We ran PBE+D3(BJ) on a sheet of tantalum tungsten sulfide TaW<sub>3</sub>S<sub>8</sub> in Cm, #8 (1 ML) and found that its mean nearest-neighbour distance is 2.415 Å, its z<sub>max</sub> − z<sub>min</sub> of the atomic positions is 3.156 Å, its unit cell dimension a is 3.207 Å and its unit cell dimension b is 11.11 Å. When the (0 0 1) facet of iron cobalt selenide FeCo<sub>2</sub>Se<sub>4</sub> in C2/m, #12 (film thickness 16.1 Å) is calculated with PBE, the mean nearest-neighbour distance is 2.308 Å, the z<sub>max</sub> − z<sub>min</sub> of the slab's atomic positions is 15.06 Å and the minimum interatomic distance is 2.205 Å.